Simulation summary

Calculations on F trapped at a vacancy of C in ZrC (Fm-3m) (F next to 6 Zr, including the vacancy's formation, F taken from F2 gas, removed C referred to the pure element) with RPBE on rescaled r²SCAN geometries (remark: not checked against measurements) yield a solution energy (without zero-point energy) of -3.31 eV and a solution energy (with zero-point energy from r2SCAN) of -3.29 eV.
Calculations on a near-interface arsenic vacancy in the Al2O3/In-terminated InAs(001) stack (site 2.0 Å inside InAs from interface 1, where the upper (001) face of InAs, terminated by cations, meets Al2O3, with 4 In nearest neighbours) with HSE06 hybrid DFT (remark: one site in one model; one charge is only metastable; includes a wider rearrangement of the stack; the defect moves or rebonds away from this site; this method missed its lab check; includes rebonding) yield a vertical level above valence band of InAs (charge -2 to -1) of 0.81 eV, a relaxation energy after the vertical transition (charge -2 to -1) of 1.06 eV and a mass-weighted displacement ΔQ between the charge states (-1/-2) of 36.4 amu^½ Å.
Calculations on the etch step *OH + *OH → *O + H2O(g) (H2O forming from OH and a neighbouring OH; once the site has reacted with 2 HBr) on clean (001)-oriented slab of monoclinic ZrO2 (lateral cell area of 1.07 nm²) with RPBE//r²SCAN+rVV10 (remark: not checked against measurements; a higher saddle may lie on the way; the initial surface may have a lower form; the saddle covers only a later part of the step; the surface is metastable, as it has a lower form) yield an activation barrier (from the start of the path) of 0.14 eV and an overall barrier (largest rise from any state to a later one, desorption included) of 0.61 eV.
With optB88-vdW on rev-vdW-DF2 geometries, we obtain for an ordered monolayer of the thiol C4H10S (R-SH → RS* + ½ H2, R = butyl) on bare NiAl(110) (4.33 molecules per nm², 1 per cell) (remark: not checked against measurements; noisy by about 0.05 eV) a work function of the uncoated surface of 4.91 eV.
Calculations on Mg diffusion in bulk Cu with RPBE+D4 (remark: the same calculation in r2SCAN missed its lab check) yield an activation energy including any defect formation of 2.35 eV.
With r²SCAN molecular dynamics, we obtain for the recoil ejection of HfF from the surface of reconstructed bare monoclinic HfO2(001) with 0.9 nm⁻² of O sites then each taken by 2 F (single trajectory, E_recoil = 23.85 eV, HfF with its bridging ligands kicked collectively along the outward normal, 6 Hf–O + 1 F–Hf bonds to the surface, Hf depth 1.42 Å below the top atom, cell area 1.06 nm², 0 K, leaving fragment = kicked atoms + ligands still attached − any lost) a force pulling the departing fragment back (at 10.56 fs) of 7.71 eV/Å, a force pulling the departing fragment back (at 22.54 fs) of 5.85 eV/Å, a force pulling the departing fragment back (at 35.19 fs) of 4.86 eV/Å, a force pulling the departing fragment back (at 48.82 fs) of 4.64 eV/Å, a force pulling the departing fragment back (at 64.29 fs) of 5.27 eV/Å and a force pulling the departing fragment back (at 80.13 fs) of 3.04 eV/Å.
With transition-state theory with Eckart tunneling on PBE0-D3(BJ)//ωB97X-D3(BJ), we obtain for the gas-phase silylation Mo(N(CH3)2)4 + SiH2Cl2 → Mo(N(CH3)2)3(SiHCl2) + HN(CH3)2 (remark: not checked against measurements; part of the path wasn't followed, so the barrier may be higher) a log10 of the rate constant in cm³ molecule⁻¹ s⁻¹ (100 °C, high-pressure limit) of -26.9, a log10 of the rate constant in cm³ molecule⁻¹ s⁻¹ (200 °C, high-pressure limit) of -24.4, a log10 of the rate constant in cm³ molecule⁻¹ s⁻¹ (300 °C, high-pressure limit) of -22.7 and a log10 of the rate constant in cm³ molecule⁻¹ s⁻¹ (400 °C, high-pressure limit) of -21.5.
Calculations on the etch step (*CH2)SiF3 + HF(g) → *CH3 + SiF4(g) (HF breaking the last Si-C back bond) on α-cristobalite SiO2(101) with 4.9 single silanols per nm² (1.63 nm² cell) with r²SCAN+rVV10 yield a length of the new C-H bond in the product of 1.09 Å.